Computed values

## Cr2AlSi3 [C2], no spin
r2SCAN meta-GGA results
volume per atom: 12.1 Å³ per atom

## BiAu3S3 [R3c]
r2SCAN+D4 results
calculated density: 9.35 g/cc
E_hull (compound itself excluded from the hull): 11 meV atom⁻¹

## monoclinic BaZn(CO₃)₂ [P2₁/m]
r2SCANh results
formation energy: -1.99 eV/atom

## tetragonal Hg₃Mn₂Se₅ [I4̄m2]
r2SCAN+rVV10 results
maximum local magnetic moment: 4.24 Bohr magnetons
saturation magnetic polarisation Js: 0.00 T
energy gain of the FM state over the most stable alternative spin configuration: -92.3 meV per magnetic atom

## orthorhombic GaOCl [Pmmn]
HSE06 hybrid DFT results
computed bandgap energy: 5.35 eV

## ScNiRhSi3 [I4/mmm]
r2SCAN meta-GGA results
magnetization M: 0.00 Bohr magnetons per atom

## orthorhombic NaLaTi₂O₆ [Pmma]
DFT (PBE) results
calculated density: 4.96 g/cc
E_hull (compound itself excluded from the hull): 3 meV atom⁻¹
cohesive energy of the solid: 6.49 eV/atom

## triclinic Ca₂CrCl₆ [P1̄]
r2SCAN+rVV10 results
calculated density: 2.63 g/cc
E_hull (compound itself excluded from the hull): 23 meV atom⁻¹
cohesive energy of the solid: 4.11 eV/atom

## monoclinic Ba₂V₃O₉·H₂O [Cm]
r2SCAN+U results
remark: the magnetic order is undecided
magnetization M: 0.06 Bohr magnetons per atom

## tetragonal Na₃NiH₅ [I4mm]
r2SCAN meta-GGA results
magnetization M: 0.00 Bohr magnetons per atom

## hexagonal Ge₂Sb₂Te₄Se
r2SCAN+D4 results
calculated density: 5.93 g/cc

## tetragonal Ba₃SiO₅ [I4/mcm]
G0W0 from r2SCAN results
computed smallest vertical QP gap minus fundamental QP gap (G₀W₀ without e–h interaction): 0.03 eV

## cubic RaLu₂O₄ [Fd3̄m]
r2SCAN+rVV10 results
formation energy: -3.50 eV/atom

## monoclinic EuCl₂·2H₂O [C2/c]
r2SCAN+D3 results
remark: the magnetic order is undecided
magnetization M: 0.78 Bohr magnetons per atom

## tetragonal PdAu [I4₁/amd]
r2SCAN+rVV10 results
volume per atom: 15.9 Å³ per atom

## α-LiNH2 [I-4]
r2SCAN meta-GGA results
magnetization M: 0.00 Bohr magnetons per atom

## CsBiHf2O6 [R3m]
r2SCAN+rVV10 results
magnetization M: 0.00 Bohr magnetons per atom

## FeSi-type AuBe
DFT (PBE) results
calculated density: 13.07 g/cc
cohesive energy of the solid: 3.53 eV/atom
DOS at the Fermi level: 0.29 per eV per atom

## monoclinic AuCrF₅ [C2/c]
r2SCAN+U results
volume per atom: 13.6 Å³ per atom

## orthorhombic CaLu₂S₄ [Pnma]
HSE06 hybrid DFT results
computed bandgap energy: 2.66 eV

## rhombohedral NbMo₂Te₅I [R3m], gap: HSE06, wavelength: 589, thickness: 500
r2SCAN+rVV10 with independent particles and HSE06's gap, where absorption reaches 1 per μm results
remark: 0.77 eV above the gap
photon energy at α = 1 × 10⁴ cm⁻¹: 1.30 eV

## monoclinic AlHSe [P2₁/m]
r2SCAN meta-GGA results
formation energy: -0.59 eV/atom

## CrSbSe3 [Pnma]
HSE06 hybrid DFT results
computed direct gap Eg^dir: 1.53 eV

## monoclinic Mn₄CrO₈ [Cm]
r2SCAN+U results
calculated density: 4.85 g/cc

## tetragonal Y₃Bi₄O₈Br₅ [P4mm]
r2SCAN+D4 results
calculated density: 7.18 g/cc

## orthorhombic RbCdBrCl₂ [Cmmm]
r2SCAN meta-GGA results
formation energy: -1.64 eV/atom

## orthorhombic Na₂SiS₃ [Cmc2₁]
r2SCAN meta-GGA results
formation energy: -1.16 eV/atom

## Cu2WO4 [Imm2]
HSE06 hybrid DFT results
magnetization M: 0.00 Bohr magnetons per atom

## cubic Zn(CN)₂ [P4̄3m]
r2SCANh results
volume per atom: 20.4 Å³ per atom

## triclinic Cr₃NF₅ [P1]
r2SCAN+U results
formation energy: -2.21 eV/atom

## monoclinic CsCrF₃ [Cc]
r2SCAN+rVV10 results
largest altermagnetic splitting between spin-up and spin-down bands: 0.14 eV
average altermagnetic spin splitting: 0.028 eV
altermagnetic (AM) stabilisation energy ΔE = min(E_non-AM) − min(EAM): 5.1 meV per magnetic atom

## monoclinic Ni₃Mn₂TiO₈ [Cm]
r2SCAN+U results
maximum local magnetic moment: 3.29 Bohr magnetons
saturation magnetic polarisation Js: 0.17 T
energy gain of the FM state over the most stable alternative spin configuration: -37 meV per magnetic atom